We ran PBE0@PBE on WMoS4 (P-6m2) (+2% uniaxial strain along [1-100], other dimensions held) and found that its calculated lowest direct bandgap is 2.796 eV. As measured, unstrained Mo0.5W0.5S2 (alloy, P63/mmc) has a smallest direct gap of 1.86 eV (300 K, A exciton transition energy, exciton binding not added).
We ran PBEsol on WC-type vanadium mononitride ([1-100] axis strained by +3%, remaining dimensions unchanged) (remark: without LO-TO splitting) and found that its highest phonon wavenumber at q = 0 (without LO–TO splitting) is 587 1/cm.
We ran SevenNet-0 (machine-learned potential) on monoclinic InGa3O6 (Cm, #8) and found that its V/N is 11.9 Å^3/atom.
When orthorhombic SnSiC2 (Pmm2, #25) is calculated with PBE, the electronic DOS in a window of about ±0.2 eV centered on the Fermi energy is 0.338 states/eV per atom.
When 2H-aluminum nitride ((0001) biaxial strain, ε = +2%) is calculated with GW (G₀W₀@LDA), the calculated lowest direct bandgap is 5.452 eV. As measured, unstrained AlN (P63mc) has a band gap of 6.02 eV (298 K, direct).
We ran HSE06 on a sheet of MnLa2Se2Te2 and found that its magnetization M is 0.71 Bohr magnetons per atom.
When TiNbC2 (P4/mmm) is calculated with r2SCAN+rVV10, the electronic DOS in a window of about ±0.2 eV centered on the Fermi energy is 0.308 states/eV per atom and the mean carrier speed at the Fermi energy is 6.543 10⁵ m/s.
We ran WC on tetragonal MnFeCo3Ni3 (P4mm, #99) and found that its electronic DOS in a window of about ±0.2 eV centered on the Fermi energy is 1.073 states/eV per atom, its spin polarization near EF is -20.84 % and its largest on-site spin moment is 2.973 Bohr magnetons.